Simulation summary

activated complex for hydrogen diffusion into the (111) face of iridium, θ_H = 1.7 atoms/nm², between the lowest energy minima in the depth ranges 0–2.15 Å and 2.15–4.3 Å by rev-vdW-DF2 => max. host atom displacement 0.12 Å, host strain energy E_strain 0.40 eV
O(ads) on the Ru (0001) facet, 5.2 O/nm² adlayer (3 per cell), weakest-bound atom in its most stable position, in the presence of the other adatoms by rev-vdW-DF2 => maximal host-lattice displacement u_max produced jointly by all O atoms in the cell 0.03 Å, substrate distortion energy E_dist per cell from all oxygen atoms combined 0.08 eV